Li4TeO5 (space group P-1, no. 2), -3% (010) biaxial strain by PBEsol → longest Li bond length in the first coordination shell 2.562 Å, lattice strain Δd/d_0 of the (010) planes 2.606 %
AgLiS (space group Cmcm, no. 63), -1% (010) biaxial strain by LDA → longest Li bond length in the first coordination shell 2.403 Å, lattice strain Δd/d_0 of the (010) planes 0.709 %
LiNbO3 (space group Pna21, no. 33) by PBEsol → longest Li bond length in the first coordination shell 2.464 Å
LiC (space group Immm, no. 71) by PBE → longest Li bond length in the first coordination shell 2.556 Å
Li2CuW2O8 (space group P-1, no. 2) by PBE → longest Li bond length in the first coordination shell 2.191 Å
NaLiVO2 (space group Cm, no. 8), +1.5% strain applied along the [010] axis by PBE → longest Li bond length in the first coordination shell 1.994 Å, mean ε_trans -0.215 %
LiCo3O6 (space group C2/m), -2% biaxial strain in the (001) plane by PBEsol → longest Li bond length in the first coordination shell 2.158 Å, lattice strain Δd/d_0 of the (001) planes 1.483 %
Na5LiS6 (space group Amm2, no. 38), -2.25% (001) biaxial strain by PBE → longest Li bond length in the first coordination shell 2.827 Å, lattice strain Δd/d_0 of the (001) planes 1.427 %